Calculated properties

Crystal & Space group & System & Method & Remark & Result \\
\hline
hexagonal Au5Sr & P6/mmm & cell and coordinates from the r²SCAN meta-GGA & r2SCAN + Boltzmann transport with a constant mean free path & not checked against measurements & orbital magnetoresistance with the field perpendicular to the current (three-axis average, field × mean free path = 100 T nm) 3.5 %; orbital magnetoresistance with the field perpendicular to the current (three-axis average, field × mean free path = 1000 T nm) 64 %; three-axis-averaged longitudinal orbital magnetoresistance at Bλ = 100 T·nm 1.8 %; three-axis-averaged longitudinal orbital magnetoresistance at Bλ = 1000 T·nm 28 % \\
the gas-phase dissociative ionization e⁻ + MgS → Mg + S⁺ + 2 e⁻ & - & - & CCSD(T)//ωB97X-D3(BJ) & not checked against measurements & thermochemical threshold at 0 K 12.34 eV \\
amorphous Si3N4 with surface densities of 4.3 NH2 and 4.3 NH per nm² & - & reaction [C5H7O2]* + MoCp2H2 → H* + [C5H7O2]MoH(C5H5)2 (MoCp2H2 = bis(cyclopentadienyl)dihydridomolybdenum) at a full inhibitor layer of acetylacetone (enol) (bound by Hacac + NH2* → C5H7O2* + NH3; 3.4 per nm²), less one molecule per cell,, lateral cell area: 1.16 nm² & r2SCAN+rVV10 & not checked against measurements; its edge-sharing tetrahedra may be unusually reactive; one patch of a glass that a learned potential made; the slab has a lower form & adsorbed-product state energy with respect to the isolated reactants 0.13 eV \\
the product complex of the gas-phase ligand exchange InF3 + AlH3 → InHF2 + AlH2F & - & singlet & ωB97X-D3(BJ) & - & Mayer bond order of the additional F–Al bond between the two reactants 0.76; total Hirshfeld charge of the reactant 1 fragment -0.21 e \\
tetragonal copper dialuminide & I4/mcm & In diffusing by the vacancy mechanism, on the Al sublattice, in a pair with one Al vacancy & PBEsol on r2SCAN geometries & not checked against measurements; activation energies built on it missed their lab check & Em in the (110) plane 0.84 eV; upper limit on the migration energy for diffusion in all three dimensions 1.19 eV; highest saddle-point energy for solute jumps, relative to the most stable solute–vacancy pair 0.91 eV \\
unsupported (100) nanosheet of 6 cation layers taken from the θ polymorph of Al2O3 (C2/m) & - & indexed on a 11.8 × 2.9 × 5.6 Å cell, 2×1 cell, with 2 × (O replaced by 2 F) on each face per 33 Å² cell & r2SCAN+rVV10 & not checked against measurements & effective coordination number in cation layer 1 from the surface, averaged over both faces 4.6; effective coordination number in cation layer 2 from the surface, averaged over both faces 4.9; effective coordination number in cation layer 3 from the surface, averaged over both faces 4.9 \\
CaF2-type platinum dialuminide & - & single-crystalline, (001) top surface, in-plane current with I ⟂ [110], specularity parameter p = 0 at all surfaces & r2SCAN + a Boltzmann size-effect model & not checked against measurements; its bulk resistivity comes from a calculation that missed its lab check & electrical resistivity as a 5 nm thin film at 295 K 15.6 μΩ-cm; electrical resistivity as a 10 nm thin film at 295 K 11.5 μΩ-cm; electrical resistivity as a 20 nm thin film at 295 K 9.16 μΩ-cm \\
Si2N• center near the Si3N4/Si(001) interface & - & 1.6 Å into the amorphous Si3N4 from interface 2, total charge 0, reaction: N-H → bare N + H in a nearby bond & r²SCAN & one path at one site in one model; not checked against measurements & Ea,fwd 2.99 eV; barrier height for the reverse reaction 0.94 eV; EFS − EIS 2.06 eV \\
otherwise H-terminated Si(001)-(2×1) with nonrebonded SB steps & - & reaction Cl* + H* → HCl(g) (recombinative desorption) at two neighbouring atoms of a step's edge (Ge-Cl and Ge-H), 4.73 nm² slab cell & rev-vdW-DF2//r2SCAN+rVV10 & not checked against measurements; a state with two lone dangling bonds may have a lower, spin-polarized form; its electronic state is in doubt & reaction energy to the separated products 2.31 eV; product desorption energy 0.45 eV \\
the aqueous equilibrium [Fe(C3H4N2)(H2O)5]³⁺ ⇌ [Fe(C3H4N2)(OH)(H2O)4]²⁺ + H⁺ & - & ligand, in any protonation state: imidazole & PBE0-D3(BJ)/SMD//B3LYP-D4 with 12 explicit outer waters & the same calculation in ωB97M-V/SMD missed its lab check; the method's mean absolute error on like measurements is 2.2 log units; a structure keeps a stray imaginary mode & pK_a at 25 °C 0.8 \\
atomic Si adsorbed on Ni/Si-terminated NiSi(111) precovered with 2.6 Si per nm² & - & 1.54 nm² cell & RPBE//rev-vdW-DF2 & the same calculation in rev-vdW-DF2 missed its lab check on clean surfaces & E_form using SiH4 gas and H2 gas as references 0.37 eV \\
gas-phase dissociative ionization e⁻ + SiMe2(nBu) → SiMe(nBu)⁺ + CH3 + 2 e⁻ & - & - & B2GP-PLYP-D3(BJ)//ωB97X-D3(BJ) & not checked against measurements & thermochemical threshold at 0 K 9.75 eV \\